Calculated properties

1. CuPd6Fe2 (No. 69): DFT (r2SCAN) formation energy of the most stable exchange antisite pair 0.15 eV
2. Bi2WO6 (Aea2), (110) surface, atoms: as cut, against: InP: DFT (r2SCAN) semilocal ionization energy 5.86 eV, E_vac − E_CBM (semilocal DFT) 3.13 eV